When the gas-phase dissociative electron attachment e⁻ + SiMe3(iBu) → SiMe3⁻ + iBu is calculated with PBE0-D3(BJ)//ωB97X-D3(BJ) (remark: not checked against measurements), the 0 K thermochemical limit for the reaction is 2.89 eV.
We ran HSE06 on r2SCAN geometries on an O atom (bonded to 1 In and 3 Zn; 3.26 Å from the defect) at interstitial H (charge +1; as a hydroxyl; nearest metals Ga at 2.4 Å, Zn at 2.5 Å, Zn at 2.7 Å, Zn at 2.8 Å and Ga at 3.0 Å) in a-InGaZnO4 (remark: such values missed their lab check; a learned potential made the glass) and found that its C_Q (e²qQ/h) of ¹⁷O is 1.81 MHz.
When the band of the antisymmetric Si-H stretch of SiH3 bonded to Si (one mode per cell) at the reacting site after the step Si2H6(g) → Si2H5* + H* (at an adatom and the nearest rest atom (bare Si and bare Si)) on clean Si(111)-2×2 with adatoms (1.5 nm² surface cell) is calculated with r2SCAN+rVV10 (remark: the product may have lower forms), the ω_harm is 2211 cm⁻¹, the anharmonic frequency (Morse estimate) is 2133 cm⁻¹ and the harmonic wavenumber ν̃ of the deuterated analogue (D instead of H) is 1597 cm⁻¹.
When CH3CH(CH2)OH(a) → CH3C(CH2)OH(a) + H(a) on the Ni(111) facet is calculated with r2SCAN+rVV10//rev-vdW-DF2 (remark: the same calculation in rev-vdW-DF2 missed its lab check), the activation energy from the adsorbed reactant is 0.29 eV.
When thermal atomic layer deposition of Ir by sequential exposure of Ir(111) to (η⁵-C₅H₄Et)Ir(η⁴-1,5-C₈H₁₂) and N2O (doses: 10 Pa for 2 s then 100 Pa for 10 s, with 5 s purges, cod: 1,5-cyclooctadiene) is calculated with a mean-field microkinetic model on RPBE//rev-vdW-DF2 (worse than guessing on published processes) (remark: this model missed its lab check; the model has no sink for the precursor's carbon, so any that stays limits growth; etching; that may be false, as this functional puts deposition too far uphill; etching may be this functional's error), the net number of Ir atoms deposited per unit area per cycle at 400 °C is -0.83 atoms/nm².
When a freestanding [100]-oriented nanowire, 1.66 nm in diameter, of cubic nickel silicide (NiSi2) (Fm-3m, no. 225) (Ni30Si60 per period, 90 atoms in total) is calculated with DFT-r2SCAN, the N(EF) is 0.308 states/(eV atom).
When randomly located nitrogen interstitial defects (N_i) in tetragonal CuAl2 intermetallic (I4/mcm, no. 140) (11.9 defects per 100 lattice sites, static lattice, directionally averaged) is calculated with PBEsol + Kubo-Greenwood (remark: not checked against measurements; a cell changed shape, which a film might not allow), the residual resistivity ρ0 is 80.1 micro-ohm cm and the ratio of residual resistivity ρ0 to defect content is 6.7 μΩ cm per % of sites.
When rhombohedral zirconium chloride (ZrCl) (R-3m, no. 166) (DFT-r2SCAN optimised crystal structure) is calculated with HSE06 + Boltzmann transport with a constant mean free path (remark: the same calculation in r2SCAN missed its lab check; without dispersion, so weakly bound layers or chains may lie too far apart; the lattice has imaginary phonons at 295 K in one or more functionals; the mean Hall coefficient's sign depends on the scattering that is assumed; so anisotropic that a polycrystal's value can lie far from the mean; numerically unsure, as it hardly conducts in one direction), the ordinary low-field Hall coefficient RH for B ∥ a at 295 K (negative for electrons) is -239 ×10⁻¹⁰ m³/C, the normal Hall coefficient at 295 K in a weak magnetic field parallel to c (negative for n-type conduction) is -25.3 ×10⁻¹⁰ m³/C and the orientation-averaged normal Hall coefficient at 295 K (low field, negative for n-type conduction) is -168 ×10⁻¹⁰ m³/C.